crystal & symmetry & case & lab value & theory & remark & computed band gap [eV] \\
\hline
scheelite-type hafnium orthosilicate & - & +2.4% biaxial strain in (110), no Poisson relaxation & unstrained HfSiO4 (amorphous): band gap = 6.0 eV & HSE12s & - & 6.73 \\
MgCd$_3$S$_4$ (magnesium cadmium sulfide) & P3m1, #156 & -1.5% [0001] uniaxial strain & - & HSE06 & - & 2.57 \\
NaBaYWO$_6$ & F$\bar{4}$3m, #216 & - & - & vdW-DF2 & - & 2.40 \\
Zn4SSeTe2 & Pmm2, No. 25 & - & - & r2SCAN & - & 0.00 \\
Sr$_4$ZnAu intermetallic & P4/mmm, #123 & - & - & r2SCAN & - & 0.00 \\
Ti$_2$Sn$_3$S$_{10}$ (titanium tin sulfide) & P$\bar{3}$m1, #164 & - & - & r2SCAN+D3(BJ) & - & 0.71 \\
MgCd$_3$Te$_4$ (magnesium cadmium telluride) & I$\bar{4}$2m, #121 & - & - & GW (G0W0 from PBEsol) & - & 1.89 \\
MgZr$_3$ intermetallic & Pm$\bar{3}$m, #221 & - & - & HISS+SOC & - & 0.00 \\
TaTiNb$_4$Si$_4$ (tantalum titanium niobium silicide) & P4/m, #83 & under biaxial strain of -0.5% in the (001) plane & - & SOGGA & - & 0.00 \\
Ca$_2$ZnNi$_2$ intermetallic & Immm, #71 & under biaxial strain of +0.8% in the (100) plane & - & HSEsol & - & 0.00 \\
LiTaRuPb intermetallic & F$\bar{4}$3m, #216 & - & - & DD-r2SCANH & - & 1.21 \\
ferric arsenate (FeAsO$_4$) & I4$_1$md, #109 & - & - & HSE06 & doubtful: the run may have ended in a false, metastable or unconverged electronic or spin state & 3.02 \\